DFT results

formula; system; method; remark; binding energy (positive if bound) relative to 2 separate atoms of interstitial H 2.8 Å into the amorphous SiO2 (Fermi level at the CBM of orthorhombic Hf0.5Zr0.5O2) [eV]
O vacancy with added 2 H near the interface of orthorhombic Hf0.5Zr0.5O2(100) on amorphous SiO2; orthorhombic Hf₀.₅Zr₀.₅O₂ side, distance to interface 1 = 0.3 Å; HSE06; "one site in one model; not checked against measurements"; -1.08